DFT results

- InGaZnO4 in the amorphous phase, O atom (bonded to 1 In, 1 Ga and 1 Zn at 1.83 to 2.12 Å), non-defective cell, melt-quench realization 7: r2SCAN with semicore states (remark: such values missed their lab check; a learned potential made the glass) ¹⁷O quadrupole coupling constant (C_Q) 5.19 MHz
- bare Mo(110), reaction Mo(CO)6 → Mo(CO)5* + CO* (dissociative adsorption), 1.12 nm² cell: r2SCAN+rVV10 (remark: the saddle covers only a later part of the step) ZPE(TS) − ZPE(initial state of the path) -0.01 eV, zero-point correction to ETS, with the separated reactants as the zero of energy -0.11 eV
- dissociation of adsorbed SiH3F into SiH3* and F* on Si-terminated t-WSi2(112) (tetragonal): r2SCAN+rVV10//rev-vdW-DF2 (remark: the same calculation in rev-vdW-DF2 missed its lab check) activation energy from the adsorbed reactant 0.60 eV, ETS relative to the gas-phase reactant 0.31 eV
- a-Al2O3 functionalized with OH at 7.2 groups/nm², surface O atom (bonded to H and Al; level with the surface's top heavy atom; one of 2 alike): HSE06 ΔSCF on r2SCAN+rVV10 geometries (remark: one small patch, and a learned potential made the glass; the surface is metastable, as it has a lower form) O 1s core ionization energy (vacuum-level reference, calibrated using one measured peak) 536.29 eV, binding energy offset of the oxygen 1s photoemission peak from the substrate's own peak 0.30 eV
- TiN (100), bare, hexanethiol adsorbed, 10 Pa gas pressure, 1.16 nm² cell: transition-state theory on optB88-vdW//r2SCAN+rVV10 (remark: not checked against measurements; crowded by its periodic images) base-10 logarithm of the equilibrium fractional coverage of the intact adsorbate at 250 °C, without reactions -2.3
- gas-phase reaction AlCl2(NSi2H6) → AlCl2 + NSi2H6, NSi2H6: disilylamido: a collision-limit estimate on r2SCAN-D4//PBE0-D3(BJ) (remark: not checked against measurements) log10 k∞ (s⁻¹), upper bound, 200 °C -28.4, log10 k∞ (s⁻¹), upper bound, 300 °C -20.0, log10 k∞ (s⁻¹), upper bound, 400 °C -14.2
- the gas-phase reaction Zn(iPr-fmd)2 → Zn(iPr-fmd) + iPr-fmd, iPr-fmd: N,N'-diisopropylformamidinato: r2SCAN-D4//PBE0-D3(BJ) (remark: not checked against measurements) bond dissociation enthalpy, ΔH_298 348.8 kJ/mol
- clean Si(001)-(2×1) with one subsurface Ga atom just below the reaction site, reaction SiH4(g) → SiH3* + H* (dissociative adsorption) at the two atoms of one dimer (bare Si and bare Si), slab model with a 2.36 nm² lateral cell: transition-state theory on r2SCAN+rVV10 (remark: this method missed its lab check on barriers) base-10 logarithm of the per-site rate (s⁻¹, per free site) of barrier crossing from the gas at 1 Torr and 400 °C 3.2, base-10 logarithm of the per-site rate (s⁻¹, per free site) of barrier crossing from the gas at 1 Torr and 600 °C 3.2, base-10 logarithm of the per-site rate (s⁻¹, per free site) of barrier crossing from the gas at 1 Torr and 800 °C 3.2, base-10 logarithm of the per-site rate (s⁻¹, per free site) of barrier crossing from the gas at 1 Torr and 1000 °C 3.2, common logarithm of the rate constant in s⁻¹ for the adsorbed reactant to cross the barrier at 400 °C 9.9, common logarithm of the rate constant in s⁻¹ for the adsorbed reactant to cross the barrier at 600 °C 10.3
- a 4-atom Mo cluster on bare rutile TiO2(110), unreacted with the surface: HSE06+D3(BJ)//r2SCAN+rVV10 (remark: the same calculation in r2SCAN+rVV10 missed its lab check; the program warned about an electronic state; depends on the slab's thickness) energy of the heaped or upright form less the flat-lying form 0.40 eV
- gaseous B(CH2SiMe3)Cl2, name: dichloro(trimethylsilylmethyl)borane: r2SCAN-D4//ωB97X-D3(BJ) (remark: this method's mean absolute error is over its lab check's limit) first vertical ionization energy 9.78 eV
- free-standing (110) slab of monoclinic (P21/c) Hf0.5Zr0.5O2 with 8 cation layers, interleaved Hf and Zr planes, top and bottom surfaces each with 1 H2O adsorbed per 38 Å² cell: r2SCAN on r2SCAN+rVV10 geometries (remark: not checked against measurements; sensitive to the arrangement of H) absolute vacuum-level difference between the two surfaces 0.09 eV
- Pca2₁ Hf0.5Zr0.5O2 with 9.38% Sr on cation sites, compensated by vacancies on 4.69% of O sites, cell and ions relaxed to zero stress, single Zr15Hf14Sr3O61 SQS cell: r2SCAN+rVV10 mean qB(Sr) 1.60 e, mean qB(Hf) 2.71 e, mean qB(Zr) 2.67 e, mean qB(O) -1.36 e